First-principles data

formula, symmetry, functional, refractive index n (λ → ∞), ion-clamped dielectric constant, refractive index n (λ = 589 nm), long-wavelength birefringence, birefringence Δn at 589 nm, νd
C3H9ClN2O2, P21, r2SCAN+rVV10 shifted to the HSE06 gap, 1.60, 2.55, 1.61, 0.067, 0.071, 57